Calculated properties

crystal & symmetry & system & method & remark & result \\
\hline
orthorhombic TaNbP₂ & Pmm2 & under biaxial strain of -3% in the (001) plane, other dimensions fixed & PBEsol & - & E(ε) − E(0) 50.95 meV atom⁻¹; average in-plane stress (tensile positive) -18.49 GPa \\
rhombohedral RuNi & R-3m & under biaxial strain of +1.6% in the (0001) plane, other dimensions fixed & PET-OMat-S (machine-learned potential) & - & E(ε) − E(0) 11.17 meV atom⁻¹; average in-plane stress (tensile positive) 8.616 GPa \\
monoclinic HfTi₂Nb₃C₅N & Cm & [001]–[010] shear strain: +6.75% & CHGNet 0.3.0 (machine-learned potential) & - & E(ε) − E(0) 17.12 meV atom⁻¹; shearing stress 7.563 GPa \\
HfPtSe₂Te₂ & - & two-dimensional crystal, +1.5% equibiaxial in-plane strain & LDA & - & E(ε) − E(0) 4.288 meV atom⁻¹; mean normal membrane stress (tension positive) 1.162 N/m \\
monoclinic Li₇Mn₄CoO₁₂ & C2 & biaxial ε∥ = +2%, (001) plane & PET-OMat-S (machine-learned potential) & not the ground state & E(ε) − E(0) 6.645 meV atom⁻¹; average in-plane stress (tensile positive) 5.837 GPa \\
tetragonal MnFeCo₆ & P4/mmm & -2.4% strain along [110], no Poisson relaxation & MACE-MPA-0 (machine-learned potential) & - & E(ε) − E(0) 5.759 meV atom⁻¹; longitudinal stress in uniaxial tension (+) or compression (−) -7.197 GPa \\
orthorhombic SrCaTa₂O₆ & Imm2 & biaxial ε∥ = -2.4%, (001) plane & PET-OMAD-S (machine-learned potential) & - & E(ε) − E(0) 11.49 meV atom⁻¹; average in-plane stress (tensile positive) -6.354 GPa \\
trigonal Mg₂PBr & P3m1 & biaxial ε∥ = -2.4%, (0001) plane & PBE & - & E(ε) − E(0) 9.872 meV atom⁻¹; average in-plane stress (tensile positive) -2.889 GPa \\